Computed values

When an N atom (bonded to 3 Si, and to Hf of the surface) of intact adsorbed trisilylamine on a-HfO2 (6.7 F/nm²) (coverage 0.84 per nm²) is calculated with HSE06 ΔSCF on r2SCAN+rVV10 geometries (remark: its lab check passed, but had no case like this; one small patch, and a learned potential made the glass; the surface is metastable, as it has a lower form), the core-level N 1s binding energy (from the vacuum level of the adsorbate-free surface, calibrated to one measured line) is 404.60 eV.
When an N atom (in C8H18N2Ni; bonded to 2 C and Ni; one of 2 alike) of the adsorbed product of the step Si-H* + Ni(iPr-amd)2 → Si-Ni(iPr-amd)* + HiPr-amd (iPr-amd = N,N'-diisopropylacetamidinato) on hydrogen-passivated Si(100)-2×1 surface with a single H on every dimer atom (coverage 0.85 per nm²) is calculated with HSE06 ΔSCF on r2SCAN+rVV10 geometries (remark: its lab check passed, but had no case like this; the product may have lower forms), the core-level N 1s binding energy (from the vacuum level of the adsorbate-free surface, calibrated to one measured line) is 402.47 eV.
When a surface N atom (bonded to H and Si, and to Si of the adsorbate; donating an H bond to N; level with the adsorbate-free surface's top heavy atom) beside the adsorbed product of the step N-Si(SiCl3)Cl2* + H → N-Si(SiCl3)Cl* + HCl (earlier: Si2Cl6 binds at N-H and loses Cl as HCl; SiCl3 = trichlorosilyl) on β-Si3N4(0001) surface with 6.0 NH2 and 6.0 NH groups per nm² (coverage 0.67 per nm²) is calculated with HSE06 ΔSCF on r2SCAN+rVV10 geometries (remark: its lab check passed, but had no case like this; the product may have lower forms), the core-level N 1s binding energy (from the vacuum level of the adsorbate-free surface, calibrated to one measured line) is 401.63 eV and the core-level N 1s binding-energy shift (relative to the substrate's own line) is 1.19 eV.
When an N atom (in C12H31GaN3; bonded to 2 C and Ga) of reacted Ga(NEt2)3 (turned into C12H31GaN3 (with H from the slab, on O)) on α-cristobalite SiO2 (101) with silanol number α_OH = 4.9 nm⁻² (single silanols) (coverage 0.61 per nm²) is calculated with r2SCAN ΔSCF on r2SCAN+rVV10 geometries (remark: its lab check passed, but had no case like this; other products may be lower), the core-level N 1s binding energy (from the vacuum level of the adsorbate-free surface, calibrated to one measured line) is 403.09 eV.